## Ca2CuO2Br [R-3m, rhombohedral]
LDA+U results
mh* (harmonic average over directions): 3.903 m_e

## GeSi3C3Sn [Cm]
TASK results
mh* (harmonic average over directions): 0.308 m_e

## K2GaInO4 [P2/m]
r2SCAN results
remark: doubtful
mh* (harmonic average over directions): 1.390 m_e

## lithium yttrium palladium germanide LiYPdGe [F-43m, cubic]
BEEF-vdW results
mh* (harmonic average over directions): 0.223 m_e
G_VRH: 33.82 GPa
polycrystalline Young's modulus (Hill): 89.37 GPa
second-order elastic constant C11: 109.5 GPa
second-order elastic constant C12: 70.17 GPa

## zinc tin chloride ZnSnCl6 [R-3, rhombohedral]
r2SCAN results
remark: doubtful
mh* (harmonic average over directions): 1.119 m_e

## Hf2H4Se3S [Cm]
r2SCAN+D3(BJ) results
remark: doubtful
mh* (harmonic average over directions): 0.311 m_e

## Hf3ZrO8 [P2/m]
vdW-DF3-opt1 results
mh* (harmonic average over directions): 1.957 m_e

## sodium lithium hafnium fluoride NaLiHfF6 [P312, trigonal]
PBEsol results
remark: doubtful
mh* (harmonic average over directions): 2.312 m_e